Calculated properties

compound; symmetry; case; theory; remark; Voronoi atomic spin population ρ [electrons]
monoclinic HfO2; P21/c; Lu on Hf's site next to Sc on Hf's site, charge -1, spin 1/2, about C1 symmetry, nucleus: Sc with 7 O at 2.06 to 2.25 Å, part of the defect, 2.1 Å from the atom with the most spin; DD-PBE0 on HSE06 geometries; this charge is never the stable one; -0.013